Simulation summary

CaCuO$_2$ in Cmmm (-3% biaxial strain in the (010) plane) was studied in MACE-MPA-0 (machine-learned potential), where its E(ε) − E(0) equals 20.64 meV atom⁻¹ and its average in-plane stress (σ$_{xx}$ + σ$_{yy}$)/2 (tensile > 0) equals -9.577 GPa.
NbIrCuAl in P4/nmm was studied in DFT-r2SCAN, where its volume equals 14 Å³/atom.
Pb$_7$Se$_6$Te in C2/m was studied in LAK (remark: doubtful), where its hole conductivity effective mass (directional harmonic mean) equals 0.161 m_e.
ZnPtSn in F$\bar{4}$3m was studied in DFT-HSE06, where its bulk modulus B$_0$ equals 118 GPa.
MgScIr$_4$ in F$\bar{4}$3m (+0.5% uniaxial strain along [111]) was studied in HSE12s+SOC, where its theoretical bandgap energy equals 0.0 eV.
In$_5$GaN$_5$As in P3m1 was studied in PET-OMAD-S (machine-learned potential), where its bulk modulus B$_0$ equals 110 GPa.
2H-NbSe$_2$ (+3% uniaxial strain along [1-100]) was studied in HSE06+D3(BJ), where its theoretical bandgap energy equals 0.0 eV. Experimentally, unstrained NbSe2 (2H, P63/mmc) has a band gap of 0 eV (a metal, no gap).
Within DFT-HSE06, Mn2Ag2AsS6 in C2/m (C2/m order with 56% unlike pairs) (remark: doubtful: the cells may differ in a second way, such as a distortion that only some of them made, so their differences needn't come from the stated change) is found to have a maximum local spin moment of 3.787 μB.
Within TASK, InNbF$_8$ in Amm2 is found to have a strong-absorption onset (α = 10 μm⁻¹) of 6.398 eV, a reflectance at 589 nm of 4.570 %, a n(589 nm) of 1.544, a k (589 nm) of 0.000, a n(193 nm) of 1.928 and a k (193 nm) of 0.159.
InN (+4.5% shear strain between [11-20] and [1-100]) was studied in vdW-DF3-opt1, where its E(ε) − E(0) equals 5.131 meV atom⁻¹ and its σ$_{shear}$ equals 2.364 GPa.
B3N2As in R32 (-0.75% biaxial strain in the (0001) plane) was studied in GFN1-xTB (tight binding) (remark: doubtful: it relaxed to a cell whose proportions differ from the given one's by over 8%), where its E(ε) − E(0) equals 1.756 meV atom⁻¹ and its average in-plane stress (σ$_{xx}$ + σ$_{yy}$)/2 (tensile > 0) equals -3.165 GPa.
Within PET-OMat-S (machine-learned potential), Ba$_5$Si in P4/mmm (remark: without LO-TO splitting) is found to have a highest Γ-point phonon frequency of 158 1/cm.
cubic perovskite BaMoO$_3$ was studied in PET-MAD-S 1.6 (machine-learned potential), where its aggregate compressional wave velocity V$_P$ equals 6.351 km/s, its transverse elastic wave velocity in the polycrystal equals 3.560 km/s and its Θ$_D$ (elastic) equals 499.3 K.
Cs$_2$CrBr$_6$ in Fm$\bar{3}$m was studied in optB88-vdW, where its electronic DOS in a window of about ±0.2 eV centered on the Fermi energy equals 1.226 states/eV per atom, its spin polarization around the Fermi energy equals 60.84 % and its maximum local spin moment equals 2.504 μB.
Within DFT-HSE06, Cd2AsN3 in Cmc21 (on the lattice of Mg2AsN3) is found to have a mean nearest-neighbour (NN) spacing of 1.846 Å and a ⟨d$_{NN}$⟩ (Cd site, 4-fold coordination) of 2.136 Å.
Within DFT-PBEsol, ordered Ga$_{0.25}$Al$_{0.75}$P$_{0.5}$Sb$_{0.5}$ in Cm (+1% biaxial strain in the (001) plane) (remark: doubtful: the gap is so narrow that the bands may be inverted) is found to have an electron band mass of 0.33 m_e.